Simulation summary

SnZrBi₂S₆ (space group P2₁/m) by r2SCAN+rVV10 -> theoretical minimum direct band gap 1.31 eV
CoY₂Se₂F₄ (space group Cm) by r2SCAN+rVV10 -> V/N 15.7 Å^3/atom
CoMn₃Sc₂ (space group Cmcm) by r2SCAN -> bulk modulus K 85 GPa
Mo₈Ba₈O₂₃ (space group I4/mmm) by r2SCAN -> V/N 13.6 Å^3/atom
Co₄Nb₅Ge (space group R3m) by r2SCAN -> E_form -0.03 eV/atom
NaScV2O6 (space group Pmc21) by r2SCAN -> theoretical energy gap 0.00 eV
Al₃Rh₂Fe (space group P4/mmm) by r2SCAN -> highest magnetic moment on any atom 2.14 μB, saturation magnetisation μ_0M_s 0.00 T, abs(P(E_F)) 0.00 %, ferromagnetic stabilization energy relative to the lowest competing magnetic order -19 meV per magnetic atom
GaTe₂O₄F₃ (space group C2/c) by HSE06+D3 -> magnetization M 0.00 μB per atom
CoRbO₂ (space group P1̄) by r2SCAN+U -> highest magnetic moment on any atom 2.72 μB, saturation magnetisation μ_0M_s 0.23 T, ferromagnetic stabilization energy relative to the lowest competing magnetic order -226 meV per magnetic atom
La2TiVO6 (space group C2/m) by HSE06 -> V/N 12.2 Å^3/atom
WO (space group P4₂/mmc) by r2SCAN+U -> bulk modulus K 151 GPa
RbN (space group P6̄2m) by r2SCAN -> E_form -0.02 eV/atom